{"compound": "monoclinic K3SmEr2O6", "space_group": "C2/m", "method": "r2SCAN shifted to the HSE06 gap", "remark": "4f levels left out", "photon energy hν at the 1 per micron onset of direct absorption [eV]": 5.68, "calculated absorption threshold measured from the band-gap energy [eV]": 0.21, "photon energy hν at the 10 per micron onset of direct absorption [eV]": 5.82, "direct absorption coefficient at 589 nm [per μm]": 0.00, "theoretical maximum power conversion efficiency of a 0.5 μm thick solar cell from direct absorption [%]": 0.0}
{"compound": "monoclinic C10H12Cu2N10O2", "space_group": "P21/c", "method": "r2SCAN+rVV10 shifted to the HSE06 gap", "photon energy hν at the 1 per micron onset of direct absorption [eV]": 4.02, "calculated absorption threshold measured from the band-gap energy [eV]": 0.03, "photon energy hν at the 10 per micron onset of direct absorption [eV]": 4.02, "direct absorption coefficient at 589 nm [per μm]": 0.00, "theoretical maximum power conversion efficiency of a 0.5 μm thick solar cell from direct absorption [%]": 0.0}
{"compound": "orthorhombic C7H7N3", "space_group": "Pca21", "method": "r2SCAN+rVV10 shifted to the HSE06 gap", "photon energy hν at the 1 per micron onset of direct absorption [eV]": 3.29, "calculated absorption threshold measured from the band-gap energy [eV]": 0.02, "photon energy hν at the 10 per micron onset of direct absorption [eV]": 3.52, "direct absorption coefficient at 589 nm [per μm]": 0.00, "theoretical maximum power conversion efficiency of a 0.5 μm thick solar cell from direct absorption [%]": 2.4}
{"compound": "rhombohedral TlSr2IO6", "space_group": "R3", "method": "r2SCAN shifted to the HSE06 gap", "photon energy hν at the 1 per micron onset of direct absorption [eV]": 3.84, "calculated absorption threshold measured from the band-gap energy [eV]": 0.17, "photon energy hν at the 10 per micron onset of direct absorption [eV]": 3.95, "direct absorption coefficient at 589 nm [per μm]": 0.00, "theoretical maximum power conversion efficiency of a 0.5 μm thick solar cell from direct absorption [%]": 0.2}
{"compound": "Tl2Co(SeO4)2·6H2O", "space_group": "P21/c", "method": "r2SCAN+U shifted to the HSE06 gap", "photon energy hν at the 1 per micron onset of direct absorption [eV]": 5.26, "calculated absorption threshold measured from the band-gap energy [eV]": 0.53, "photon energy hν at the 10 per micron onset of direct absorption [eV]": 5.79, "direct absorption coefficient at 589 nm [per μm]": 0.00, "theoretical maximum power conversion efficiency of a 0.5 μm thick solar cell from direct absorption [%]": 0.0}
{"compound": "tetragonal CsNa3Li12Ge4O16", "space_group": "I4/m", "method": "r2SCAN shifted to the HSE06 gap", "photon energy hν at the 1 per micron onset of direct absorption [eV]": 6.08, "calculated absorption threshold measured from the band-gap energy [eV]": 0.30, "photon energy hν at the 10 per micron onset of direct absorption [eV]": 6.50, "direct absorption coefficient at 589 nm [per μm]": 0.00, "theoretical maximum power conversion efficiency of a 0.5 μm thick solar cell from direct absorption [%]": 0.0}
{"compound": "CaCo2(PO4)2", "space_group": "C2/c", "method": "r2SCAN+U shifted to the HSE06 gap", "photon energy hν at the 1 per micron onset of direct absorption [eV]": 5.19, "calculated absorption threshold measured from the band-gap energy [eV]": 0.76, "photon energy hν at the 10 per micron onset of direct absorption [eV]": 6.10, "direct absorption coefficient at 589 nm [per μm]": 0.00, "theoretical maximum power conversion efficiency of a 0.5 μm thick solar cell from direct absorption [%]": 0.0}
{"compound": "monoclinic Ba2Ta6O15(TeO3)2", "space_group": "C2/m", "method": "r2SCAN shifted to the HSE06 gap", "photon energy hν at the 1 per micron onset of direct absorption [eV]": 4.81, "calculated absorption threshold measured from the band-gap energy [eV]": 0.41, "photon energy hν at the 10 per micron onset of direct absorption [eV]": 5.17, "direct absorption coefficient at 589 nm [per μm]": 0.00, "theoretical maximum power conversion efficiency of a 0.5 μm thick solar cell from direct absorption [%]": 0.0}
{"compound": "monoclinic BaYF5", "space_group": "C2/c", "method": "r2SCAN shifted to the HSE06 gap", "photon energy hν at the 1 per micron onset of direct absorption [eV]": 9.65, "calculated absorption threshold measured from the band-gap energy [eV]": 0.06, "photon energy hν at the 10 per micron onset of direct absorption [eV]": 10.26, "direct absorption coefficient at 589 nm [per μm]": 0.00, "theoretical maximum power conversion efficiency of a 0.5 μm thick solar cell from direct absorption [%]": 0.0}
{"compound": "monoclinic (NH4)2SO3·H2O", "space_group": "P21/c", "method": "r2SCAN+rVV10 shifted to the HSE06 gap", "photon energy hν at the 1 per micron onset of direct absorption [eV]": 6.41, "calculated absorption threshold measured from the band-gap energy [eV]": 0.14, "photon energy hν at the 10 per micron onset of direct absorption [eV]": 6.63, "direct absorption coefficient at 589 nm [per μm]": 0.00, "theoretical maximum power conversion efficiency of a 0.5 μm thick solar cell from direct absorption [%]": 0.0}
{"compound": "rhombohedral TlPF6", "space_group": "R-3", "method": "r2SCAN shifted to the HSE06 gap+SOC", "photon energy hν at the 1 per micron onset of direct absorption [eV]": 7.05, "calculated absorption threshold measured from the band-gap energy [eV]": 0.06, "photon energy hν at the 10 per micron onset of direct absorption [eV]": 7.08, "direct absorption coefficient at 589 nm [per μm]": 0.00, "theoretical maximum power conversion efficiency of a 0.5 μm thick solar cell from direct absorption [%]": 0.0}
{"compound": "rhombohedral RbCd(NO2)3", "space_group": "R3", "method": "r2SCAN shifted to the HSE06 gap", "photon energy hν at the 1 per micron onset of direct absorption [eV]": 4.23, "calculated absorption threshold measured from the band-gap energy [eV]": 0.04, "photon energy hν at the 10 per micron onset of direct absorption [eV]": 5.10, "direct absorption coefficient at 589 nm [per μm]": 0.00, "theoretical maximum power conversion efficiency of a 0.5 μm thick solar cell from direct absorption [%]": 0.0}
{"compound": "La3Cr4AmO12", "space_group": "Pm", "method": "r2SCAN+U shifted to the HSE06 gap", "photon energy hν at the 1 per micron onset of direct absorption [eV]": 3.26, "calculated absorption threshold measured from the band-gap energy [eV]": 0.18, "photon energy hν at the 10 per micron onset of direct absorption [eV]": 3.32, "direct absorption coefficient at 589 nm [per μm]": 0.00, "theoretical maximum power conversion efficiency of a 0.5 μm thick solar cell from direct absorption [%]": 2.1}
{"compound": "monoclinic Ca2V(PO4)(P2O7)", "space_group": "P21/c", "method": "r2SCAN+U shifted to the HSE06 gap", "photon energy hν at the 1 per micron onset of direct absorption [eV]": 3.61, "calculated absorption threshold measured from the band-gap energy [eV]": 0.17, "photon energy hν at the 10 per micron onset of direct absorption [eV]": 6.75, "direct absorption coefficient at 589 nm [per μm]": 0.00, "theoretical maximum power conversion efficiency of a 0.5 μm thick solar cell from direct absorption [%]": 0.5}
{"compound": "NaCa2LaO4", "space_group": "P2/m", "method": "r2SCAN shifted to the HSE06 gap", "photon energy hν at the 1 per micron onset of direct absorption [eV]": 4.93, "calculated absorption threshold measured from the band-gap energy [eV]": 0.74, "photon energy hν at the 10 per micron onset of direct absorption [eV]": 5.72, "direct absorption coefficient at 589 nm [per μm]": 0.00, "theoretical maximum power conversion efficiency of a 0.5 μm thick solar cell from direct absorption [%]": 0.0}
{"compound": "monoclinic NiFe2Cl8", "space_group": "C2/m", "method": "r2SCAN+U+rVV10 shifted to the HSE06 gap", "photon energy hν at the 1 per micron onset of direct absorption [eV]": 3.39, "calculated absorption threshold measured from the band-gap energy [eV]": 0.08, "photon energy hν at the 10 per micron onset of direct absorption [eV]": 3.54, "direct absorption coefficient at 589 nm [per μm]": 0.00, "theoretical maximum power conversion efficiency of a 0.5 μm thick solar cell from direct absorption [%]": 1.8}
{"compound": "trigonal NaCoFeF6", "space_group": "P-31c", "method": "r2SCAN+U shifted to the HSE06 gap", "photon energy hν at the 1 per micron onset of direct absorption [eV]": 3.29, "calculated absorption threshold measured from the band-gap energy [eV]": 0.02, "photon energy hν at the 10 per micron onset of direct absorption [eV]": 5.74, "direct absorption coefficient at 589 nm [per μm]": 0.00, "theoretical maximum power conversion efficiency of a 0.5 μm thick solar cell from direct absorption [%]": 0.8}
{"compound": "monoclinic SrAgBr2Cl", "space_group": "P21/m", "method": "r2SCAN+rVV10 shifted to the HSE06 gap", "photon energy hν at the 1 per micron onset of direct absorption [eV]": 3.74, "calculated absorption threshold measured from the band-gap energy [eV]": 0.19, "photon energy hν at the 10 per micron onset of direct absorption [eV]": 5.18, "direct absorption coefficient at 589 nm [per μm]": 0.00, "theoretical maximum power conversion efficiency of a 0.5 μm thick solar cell from direct absorption [%]": 0.5}
{"compound": "monoclinic CrMoO4Cl", "space_group": "C2/m", "method": "r2SCAN+U shifted to the HSE06 gap", "photon energy hν at the 1 per micron onset of direct absorption [eV]": 3.91, "calculated absorption threshold measured from the band-gap energy [eV]": 0.04, "photon energy hν at the 10 per micron onset of direct absorption [eV]": 4.23, "direct absorption coefficient at 589 nm [per μm]": 0.00, "theoretical maximum power conversion efficiency of a 0.5 μm thick solar cell from direct absorption [%]": 0.1}
{"compound": "hexagonal CeBr3", "space_group": "P63/m", "method": "r2SCAN+U shifted to the HSE06 gap", "photon energy hν at the 1 per micron onset of direct absorption [eV]": 4.38, "calculated absorption threshold measured from the band-gap energy [eV]": 0.05, "photon energy hν at the 10 per micron onset of direct absorption [eV]": 5.81, "direct absorption coefficient at 589 nm [per μm]": 0.00, "theoretical maximum power conversion efficiency of a 0.5 μm thick solar cell from direct absorption [%]": 0.0}
{"compound": "monoclinic KMnGeF5", "space_group": "C2/c", "method": "r2SCAN+U shifted to the HSE06 gap", "photon energy hν at the 1 per micron onset of direct absorption [eV]": 4.86, "calculated absorption threshold measured from the band-gap energy [eV]": 0.01, "photon energy hν at the 10 per micron onset of direct absorption [eV]": 5.10, "direct absorption coefficient at 589 nm [per μm]": 0.00, "theoretical maximum power conversion efficiency of a 0.5 μm thick solar cell from direct absorption [%]": 0.0}
{"compound": "monoclinic C12H12Br2CdN2", "space_group": "C2/c", "method": "r2SCAN+rVV10 shifted to the HSE06 gap", "photon energy hν at the 1 per micron onset of direct absorption [eV]": 3.53, "calculated absorption threshold measured from the band-gap energy [eV]": 0.08, "photon energy hν at the 10 per micron onset of direct absorption [eV]": 3.94, "direct absorption coefficient at 589 nm [per μm]": 0.00, "theoretical maximum power conversion efficiency of a 0.5 μm thick solar cell from direct absorption [%]": 0.9}
{"compound": "rhombohedral CsPaBr6", "space_group": "R-3m", "method": "r2SCAN+rVV10 shifted to the HSE06 gap", "photon energy hν at the 1 per micron onset of direct absorption [eV]": 3.60, "calculated absorption threshold measured from the band-gap energy [eV]": 0.25, "photon energy hν at the 10 per micron onset of direct absorption [eV]": 3.65, "direct absorption coefficient at 589 nm [per μm]": 0.00, "theoretical maximum power conversion efficiency of a 0.5 μm thick solar cell from direct absorption [%]": 0.9}
{"compound": "rhombohedral CsKIn2I8", "space_group": "R-3", "method": "r2SCAN shifted to the HSE06 gap+SOC", "photon energy hν at the 1 per micron onset of direct absorption [eV]": 3.22, "calculated absorption threshold measured from the band-gap energy [eV]": 0.04, "photon energy hν at the 10 per micron onset of direct absorption [eV]": 3.57, "direct absorption coefficient at 589 nm [per μm]": 0.00, "theoretical maximum power conversion efficiency of a 0.5 μm thick solar cell from direct absorption [%]": 2.7}
{"compound": "triclinic C34H24Cl2O6", "space_group": "P-1", "method": "r2SCAN+rVV10 shifted to the HSE06 gap", "photon energy hν at the 1 per micron onset of direct absorption [eV]": 3.38, "calculated absorption threshold measured from the band-gap energy [eV]": 0.05, "photon energy hν at the 10 per micron onset of direct absorption [eV]": 3.39, "direct absorption coefficient at 589 nm [per μm]": 0.00, "theoretical maximum power conversion efficiency of a 0.5 μm thick solar cell from direct absorption [%]": 1.8}
{"compound": "orthorhombic Cs2H2Cl3F", "space_group": "Fmm2", "method": "r2SCAN+rVV10 shifted to the HSE06 gap", "photon energy hν at the 1 per micron onset of direct absorption [eV]": 6.60, "calculated absorption threshold measured from the band-gap energy [eV]": 0.37, "photon energy hν at the 10 per micron onset of direct absorption [eV]": 7.40, "direct absorption coefficient at 589 nm [per μm]": 0.00, "theoretical maximum power conversion efficiency of a 0.5 μm thick solar cell from direct absorption [%]": 0.0}
{"compound": "monoclinic TlPO3", "space_group": "P21/c", "method": "r2SCAN shifted to the HSE06 gap", "photon energy hν at the 1 per micron onset of direct absorption [eV]": 5.51, "calculated absorption threshold measured from the band-gap energy [eV]": 0.47, "photon energy hν at the 10 per micron onset of direct absorption [eV]": 5.75, "direct absorption coefficient at 589 nm [per μm]": 0.00, "theoretical maximum power conversion efficiency of a 0.5 μm thick solar cell from direct absorption [%]": 0.0}
{"compound": "MgH2F6", "space_group": "C2/c", "method": "r2SCAN shifted to the HSE06 gap", "photon energy hν at the 1 per micron onset of direct absorption [eV]": 6.87, "calculated absorption threshold measured from the band-gap energy [eV]": 0.05, "photon energy hν at the 10 per micron onset of direct absorption [eV]": 7.64, "direct absorption coefficient at 589 nm [per μm]": 0.00, "theoretical maximum power conversion efficiency of a 0.5 μm thick solar cell from direct absorption [%]": 0.0}
{"compound": "monoclinic Ag2Mo3O9(SeO3)", "space_group": "P21/c", "method": "r2SCAN shifted to the HSE06 gap", "photon energy hν at the 1 per micron onset of direct absorption [eV]": 2.89, "calculated absorption threshold measured from the band-gap energy [eV]": 0.14, "photon energy hν at the 10 per micron onset of direct absorption [eV]": 3.03, "direct absorption coefficient at 589 nm [per μm]": 0.00, "theoretical maximum power conversion efficiency of a 0.5 μm thick solar cell from direct absorption [%]": 5.9}
{"compound": "monoclinic Ca3NBr3", "space_group": "P21/m", "method": "r2SCAN+rVV10 shifted to the HSE06 gap", "photon energy hν at the 1 per micron onset of direct absorption [eV]": 3.76, "calculated absorption threshold measured from the band-gap energy [eV]": 0.03, "photon energy hν at the 10 per micron onset of direct absorption [eV]": 4.05, "direct absorption coefficient at 589 nm [per μm]": 0.00, "theoretical maximum power conversion efficiency of a 0.5 μm thick solar cell from direct absorption [%]": 0.4}
{"compound": "monoclinic MgNbO3F", "space_group": "C2/m", "method": "r2SCAN shifted to the HSE06 gap", "photon energy hν at the 1 per micron onset of direct absorption [eV]": 6.09, "calculated absorption threshold measured from the band-gap energy [eV]": 0.06, "photon energy hν at the 10 per micron onset of direct absorption [eV]": 6.29, "direct absorption coefficient at 589 nm [per μm]": 0.00, "theoretical maximum power conversion efficiency of a 0.5 μm thick solar cell from direct absorption [%]": 0.0}
{"compound": "triclinic BaGaB4O8(OH)·H2O", "space_group": "P-1", "method": "r2SCAN shifted to the HSE06 gap", "photon energy hν at the 1 per micron onset of direct absorption [eV]": 7.30, "calculated absorption threshold measured from the band-gap energy [eV]": 0.46, "photon energy hν at the 10 per micron onset of direct absorption [eV]": 8.27, "direct absorption coefficient at 589 nm [per μm]": 0.00, "theoretical maximum power conversion efficiency of a 0.5 μm thick solar cell from direct absorption [%]": 0.0}